{"compound": "wurtzite InN", "space_group": "P63mc", "experiment": "electronic permittivity = 8.4 (direction not distinguished), refractive index = 2.93 (wurtzite, at photon energy near the band gap)", "method": "HSE06 hybrid DFT", "high-frequency relative permittivity": 7.31, "refraction index": 2.70, "optical birefringence": 0.038, "sub-bandgap reflectance": 0.212, "electronic polarizability volume [Å³ per formula unit]": 5.05}